Calculated properties

Q: What does r2SCAN-D4//ωB97X-D3(BJ) give for the unimolecular gas-phase decomposition of SiF(NH3) to SiF + NH3 (remark: not checked against measurements)?
A: The dissociation energy at 0 K is 0.89 eV.

Q: What does r2SCAN+rVV10 give for the band of the O-H stretch of weakly hydrogen-bonded OH bonded to two Al (mixed with the O-H stretch of hydrogen-bonded OH bonded to two Al; one mode per cell) at the reacting site after the step O-H* + SiMe3Cl → O-SiMe3* + HCl on hydroxylated α-Al2O3(0001) with a bridging OH density of 15.3 nm⁻² (1.4 nm² supercell) (remark: not checked against measurements; the product may have lower forms)?
A: The infrared intensity per cell for polarization perpendicular to the surface is 120 km/mol.

Q: What does r2SCAN give for a vacancy of O in rutile GeO2 [P42/mnm] (charge 0, atom: Ge with 5 O at 1.81 to 1.86 Å, 2.1 Å from the defect) (remark: the vacancy's electrons may be shared out unevenly)?
A: The ground-state Bader charge of Ge is 2.44 e and the defect-induced change in the Bader charge on germanium is -0.14 e.

Task: estimate the r2SCAN result for hafnium hopping between interstitial positions in silicon-I (path: the lowest for long-range travel, charge +1) (remark: a change of spin could lower the barrier; this method missed its lab check).
Answer: Em(ΔV/V0 = -1.5%, hydrostatic strain) 2.553 eV, Em(ΔV/V0 = +1.5%, hydrostatic strain) 2.382 eV, migration energy at -2% biaxial strain in the (001) plane for the most favorable orientation 2.488 eV, migration energy at +2% biaxial strain in the (001) plane for the most favorable orientation 2.216 eV, Em under [110] uniaxial stress at -1% strain (most favourable orientation) 2.441 eV and Em under [110] uniaxial stress at +1% strain (most favourable orientation) 2.382 eV

Task: estimate the r2SCAN+rVV10//rev-vdW-DF2 result for dissociation of adsorbed CH3CH2CH2 into CH3CH2CH* and H* on Si-terminated Mo3Si(110) (remark: not checked against measurements).
Answer: ΔE_rxn (species adsorbed separately) 0.70 eV

Task: estimate the RPBE//r2SCAN+rVV10 result for the reaction Mg* + 2 HCl(g) + 2 CO(g) → Mg vacancy holding 2 H + MgCl2(CO)2(g) at a top Mg atom (originally bonded to 5 O) on pristine MgO(100) surface (surface unit cell of 1.41 nm²) (remark: not checked against measurements).
Answer: overall ΔE per removed atom 0.22 eV

Q: What does r2SCAN on HSE06 geometries give for the complex formed by the fluorine interstitial and substitutional tin on the gallium site (F(i)–Sn(Ga)) in InGaZnO4 (IGZO) [#10] (Ga and Zn ordered in rows, charge +1, spin 1/2, about Cs symmetry, nucleus: Ga with 4 O at 1.81 to 1.86 Å, 1.81 Å from the atom with the most spin)?
A: The e²qQ/h for ⁶⁹Ga is 17.3 MHz and the atomic spin population (Voronoi partitioning) is -0.008 electrons.

Task: estimate the ωB97M-V//ωB97X-D3(BJ) result for the gas-phase dissociation InMe2(iPr) → InMe(iPr) + CH3 (remark: not checked against measurements).
Answer: dissociation energy at 0 K 2.70 eV

Task: estimate the HSE06 (relaxed in HSE06) result for substitutional N on the O site in amorphous Ga-Zn-O (Ga:Zn = 1:5) (3-fold O site, pre-defect distances 1.88/1.90 Å to Zn and 1.98 Å to Ga) (remark: a learned potential made the glass; not checked against measurements, and a related check on crystals missed; the RPA puts such levels lower in energy; one site in one model; includes a lasting rearrangement of the glass).
Answer: transition level (1+/1-) below Ec 0.62 eV

Task: estimate the r2SCAN result for a regular Si-Ge bond near the interface of SiO2 on Ge(001) (0.2 Å into the amorphous SiO2 from interface 2, total charge 0, reaction: Si-Ge + H2 → Si-H + H-Ge) (remark: one path at one site in one model; the reactants have a lower arrangement; only H's modes are counted; not checked against measurements).
Answer: ΔZPE of the forward barrier for H 0.013 eV, zero-point energy correction to the forward activation energy, with deuterium 0.009 eV, change in reverse barrier height due to zero-point energy, H case -0.093 eV, ΔE_ZPE,rev (D) -0.066 eV, ΔZPE of reaction for H 0.106 eV and ZPE(final state) − ZPE(initial state), D isotope 0.075 eV

Task: estimate the RPBE//r2SCAN+rVV10 result for β-Si3N4(10-10) after exchange of 0.8 N/nm² for F at a F:N ratio of 3:1, starting from the bare surface (surface unit cell of 1.32 nm²) (remark: a rebuilt layer, which a real surface needn't reach).
Answer: vacuum level shift relative to the unmodified surface, referenced to the electrostatic potential deep in the slab 0.19 eV

Task: estimate the RPBE//rev-vdW-DF2 result for the reaction AlH* → Al* + H* on Ir(111) (remark: this method puts whole depositions too far uphill).
Answer: ΔE_rxn (species adsorbed separately) 0.13 eV

Q: What does PBEsol on r2SCAN+rVV10 geometries give for a free-standing (011) film of 8 cation layers cut from monoclinic (P21/c) HfO2 (with 1 H2O taken up on each face per 37 Å² cell) (remark: not checked against measurements; sensitive to the arrangement of H)?
A: The absolute difference in E_vac between the top and bottom surfaces is 0.00 eV.

Task: estimate the r2SCAN result for the complex formed by the hydrogen interstitial and substitutional nitrogen on the carbon site (H(i)–N(C)) in 4H-silicon carbide [#186] (4H polytype, charge 0, Cs symmetry, local vibrational mode: the 2nd highest of 4).
Answer: harmonic vibrational wavenumber 1519 1/cm, wavenumber ν̃ in the harmonic approximation for ²H on the defect's H site 1106 1/cm and harmonic wavenumber after ¹⁴N → ¹⁵N isotopic substitution at the defect N atom 1517 1/cm

Task: estimate the r2SCAN result for an O atom (bonded to 1 In and 2 Ga; 3.81 Å from the defect) at an O vacancy holding two H (charge +2; as one H on metal and a hydroxyl; the missing O was bonded to 2 Ga and 1 Zn; nearest metals Ga at 1.8 Å, Ga at 1.9 Å, Zn at 2.1 Å, Ga at 2.5 Å and Ga at 3.7 Å) in amorphous multicomponent oxide with In, Ga and Zn cations in a mole ratio of 2:1:1 (remark: such values missed their lab check; a learned potential made the glass).
Answer: oxygen-17 quadrupolar coupling C_Q 5.61 MHz and quadrupolar asymmetry 0.43

Q: What does r2SCAN give for cleavage along the (11-20) plane of TaN (tantalum nitride) [#187] (WC-type) (remark: this method missed its lab check; r2SCAN probably overstates the clean faces' magnetism; leaves out plastic flow and lattice trapping)?
A: The lowest mode-I Griffith critical stress intensity KG among all crack-front directions is 1.99 MPa m^0.5 and the Griffith fracture toughness K_Ic (max. over crack front orientations) is 2.05 MPa m^0.5.

Task: estimate the DD-RSH-CAM result for interstitial O in wurtzite AlN [P63mc] (remark: a lower state may be missing; a charge may not be stable; this method missed its lab check).
Answer: most positive thermodynamically stable charge state 2 e

Q: What does r2SCAN+rVV10 give for single Na atom on freestanding 1H-MoTe2 monolayer with an Te divacancy formed by removing the top and bottom Te atoms of one column (at the saddle point for penetration through the sheet)?
A: The normal distance to the central plane of the 2D layer is 0.00 Å, the atoms-in-molecules (AIM) charge on Na is 0.78 e, the site-projected moment of Na (Hirshfeld scheme) is 0.01 Bohr magnetons, the total spin moment of the cell is 1 Bohr magnetons, the distance of closest approach between Na and Mo atoms is 2.75 Å and the distance of closest approach between Na and Te atoms is 3.22 Å.

Q: What does HSE06 + Boltzmann transport with a constant mean free path give for the K-Au-Sn compound KAu4Sn6 [#70] (structure optimized with r2SCAN, axes chosen so that c > b > a) (remark: not checked against measurements)?
A: The transverse orbital magnetoresistance ratio averaged over three axes for field times mean free path of 100 T nm is 7.3 %, the transverse orbital magnetoresistance ratio averaged over three axes for field times mean free path of 1000 T nm is 130 %, the longitudinal orbital MR (three-axis average, field × mean free path = 100 T nm) is 4.0 % and the longitudinal orbital MR (three-axis average, field × mean free path = 1000 T nm) is 39 %.

Task: estimate the HISS result for As on O's site in beta-Ga2O3 [C2/m] (on the O site with 3 Ga neighbours at a mean 1.87 Å, net spin 0 μB at charge +1 and 1 μB at charge 0, in a metastable form at charge 0) (remark: one charge is never the lowest (negative U); such values missed their lab check).
Answer: vertical optical transition energy for electron ionization at q = 0 2.99 eV

Q: What does r2SCAN+rVV10//rev-vdW-DF2 give for the reaction Ru(cod)(CO)* → Ru(CO)* + cod* on Ru(0001) (cod: 1,5-cyclooctadiene) (remark: the same calculation in rev-vdW-DF2 missed its lab check; the barrier may be too low, as DFT didn't follow the whole path; DFT didn't follow the whole path)?
A: The energy barrier for the surface reaction from the adsorbed initial state is 1.10 eV.

Q: What does r2SCAN+rVV10 give for Bi-substitutional Sn in freestanding ML BiOCl (remark: such values missed their lab check)?
A: The transition level (1+/1-) above Ev is 1.75 eV, the transition level (1+/1-) below Ec is 1.45 eV and the Fermi-level position of the +1/-1 charge-state transition, with the vacuum level as zero is -5.96 eV.

Task: estimate the HSE06 result for the complex formed by substitutional fluorine on the oxygen site and substitutional fluorine on the oxygen site (F(O)–F(O)) in quartz (silica) [#154] (lowest-energy structure taken separately for each charge) (remark: the pair may not be bound; not checked against measurements).
Answer: P_min (q = +2, EF at VBM), lowest principal value of the elastic dipole tensor Pij (P > 0 for expansion) -8.6 eV, middle eigenvalue of the elastic dipole tensor, charge state +2, EF at the valence band maximum (positive for lattice expansion) -3.3 eV and largest principal value of the elastic dipole tensor in charge state +2 with the Fermi level at the VBM (positive for lattice expansion) 1.3 eV

Task: estimate the r2SCAN+rVV10//rev-vdW-DF2 result for the reaction ZrI4* + Si* → ZrI3* + SiI* on Si-terminated ZrSi2(021) (axes c < a < b) (remark: the same calculation in rev-vdW-DF2 missed its lab check).
Answer: activation barrier from reactants adsorbed at infinite separation 0.51 eV